{"formula": "YbPdH3", "sg": "Pm-3m", "xc": "phonons alone in r²SCAN, at 300 K", "electron mean free path λ at room temperature (r2SCAN) [nm]": 20.7}
{"formula": "HfGeTe", "sg": "P4/nmm", "xc": "phonons alone in r²SCAN, at 300 K", "electron mean free path λ at room temperature (r2SCAN) [nm]": 18.2}
{"formula": "Heusler Ru2TiAl", "sg": "Fm-3m", "xc": "phonons alone in r²SCAN, at 300 K", "electron mean free path λ at room temperature (r2SCAN) [nm]": 4.1}
{"formula": "NaTaWB6", "sg": "R3m", "xc": "phonons alone in r²SCAN, at 300 K", "electron mean free path λ at room temperature (r2SCAN) [nm]": 24.2}
{"formula": "La3Mg2Be2Si4", "sg": "Pmmm", "xc": "phonons alone in r²SCAN, at 300 K", "electron mean free path λ at room temperature (r2SCAN) [nm]": 5.2}
{"formula": "SrNiP", "sg": "P6_3/mmc", "xc": "phonons alone in r²SCAN, at 300 K", "electron mean free path λ at room temperature (r2SCAN) [nm]": 8.1}
{"formula": "Th2SbTe", "sg": "Fm-3m", "xc": "phonons alone in r²SCAN, at 300 K", "electron mean free path λ at room temperature (r2SCAN) [nm]": 9.0}
{"formula": "Sc6OsBi2", "sg": "P-62m", "xc": "phonons alone in r²SCAN, at 300 K", "electron mean free path λ at room temperature (r2SCAN) [nm]": 1.4}
{"formula": "LiPt2Cu", "sg": "R-3m", "xc": "phonons alone in r²SCAN, at 300 K", "electron mean free path λ at room temperature (r2SCAN) [nm]": 21.2}
{"formula": "ZrSiTe", "sg": "P4/nmm", "xc": "phonons alone in r²SCAN, at 300 K", "electron mean free path λ at room temperature (r2SCAN) [nm]": 15.1}
{"formula": "LiPd4InGe", "sg": "P4/mmm", "xc": "phonons alone in r²SCAN, at 300 K", "electron mean free path λ at room temperature (r2SCAN) [nm]": 24.6}
{"formula": "Ba3Al2Ge2", "sg": "Immm", "xc": "phonons alone in r²SCAN, at 300 K", "electron mean free path λ at room temperature (r2SCAN) [nm]": 4.9}
{"formula": "TiNb2Au2", "sg": "I4mm", "xc": "phonons alone in r²SCAN, at 300 K", "electron mean free path λ at room temperature (r2SCAN) [nm]": 5.3}
{"formula": "SrPd2P2", "sg": "I4/mmm", "xc": "phonons alone in r²SCAN, at 300 K", "electron mean free path λ at room temperature (r2SCAN) [nm]": 6.5}
{"formula": "Be2Zn2P3", "sg": "R-3m", "xc": "phonons alone in r²SCAN, at 300 K", "electron mean free path λ at room temperature (r2SCAN) [nm]": 8.4}
{"formula": "LuMgInGa", "sg": "Pmmm", "xc": "phonons alone in r²SCAN, at 300 K", "electron mean free path λ at room temperature (r2SCAN) [nm]": 16.4}
{"formula": "HfSb", "sg": "P2_13", "xc": "phonons alone in r²SCAN, at 300 K", "electron mean free path λ at room temperature (r2SCAN) [nm]": 8.7}
{"formula": "Zr6RhBi2", "sg": "P-62m", "xc": "phonons alone in r²SCAN, at 300 K", "electron mean free path λ at room temperature (r2SCAN) [nm]": 3.6}
{"formula": "SrNi2Ge", "sg": "P6_3/mmc", "xc": "phonons alone in r²SCAN, at 300 K", "electron mean free path λ at room temperature (r2SCAN) [nm]": 9.7}
{"formula": "LiHf2Re", "sg": "Fm-3m", "xc": "phonons alone in r²SCAN, at 300 K", "electron mean free path λ at room temperature (r2SCAN) [nm]": 5.4}
{"formula": "YMg2Cd", "sg": "F-43m", "xc": "phonons alone in r²SCAN, at 300 K", "electron mean free path λ at room temperature (r2SCAN) [nm]": 11.6}
{"formula": "Sc4GeAs3", "sg": "Pm-3m", "xc": "phonons alone in r²SCAN, at 300 K", "electron mean free path λ at room temperature (r2SCAN) [nm]": 13.6}
{"formula": "Sr2IrH4", "sg": "I4/mmm", "xc": "phonons alone in r²SCAN, at 300 K", "electron mean free path λ at room temperature (r2SCAN) [nm]": 12.6}
{"formula": "Heusler ScPd2In", "sg": "Fm-3m", "xc": "phonons alone in r²SCAN, at 300 K", "electron mean free path λ at room temperature (r2SCAN) [nm]": 6.6}